Simulation summary

## rhombohedral ScHI2 (R3m), under +3% shear between [1-100] and [0001]
HSE06+BSE results
binding energy E_b of the lowest-energy direct exciton: 0.416 eV
optical gap (lowest bright exciton): 2.869 eV
index of refraction n at a wavelength of 589 nm accounting for electron-hole attraction: 2.924

## tetragonal Mo4WNb5 (P4/mmm)
DFT (PBEsol) results
remark: without LO-TO splitting
highest phonon wavenumber at q = 0 (without LO–TO splitting): 261 cm^-1

## monoclinic Ti3ZrSi3Ge (Pm)
vdW-DF-cx results
near-Fermi-level density of states (DOS, window half-width ≈ 0.2 eV): 0.379 states/eV per atom

## monoclinic LaO2 (C2/m)
MS1 results
V/N: 15.5 Å^3/atom

## Sc2MoO6 (I-42m)
PET-OMat-S (machine-learned potential) results
bulk modulus: 142 GPa

## monoclinic Pd4Te3SeI8 (Cm)
EV93 results
remark: doubtful: the gap is so narrow that the bands may be crossed or inverted
theoretical band gap: 0.08 eV

## Ag5Pd5Sn2 (Pmmm)
r2SCAN meta-GGA results
a: 4.176 Å
unit cell dimension b: 4.178 Å
lattice parameter c: 11.66 Å
ρ: 10.69 g/cc
mean nearest-neighbor separation: 2.820 Å

## monoclinic MoBa3O6 (C2/m)
HSE06 hybrid DFT results
theoretical E_g (direct): 3.765 eV
median optical transition energy E_med: 8.496 eV

## ThRhAs (P-42m)
SevenNet-l3i5 (machine-learned potential) results
ΔE_f: -0.75 eV per atom

## rhombohedral ScMg2SbO6 (R3)
r2SCAN meta-GGA results
V/N: 11.0 Å^3/atom

## tetragonal indium bismuthide (P4/nmm), +3% (100) biaxial strain
r2SCAN meta-GGA results
lowest optical-branch frequency at the BZ center (negative for an imaginary mode): 36.27 cm^-1

## orthorhombic W6VTa (Cmmm)
r2SCAN+rVV10 results
theoretical band gap: 0.00 eV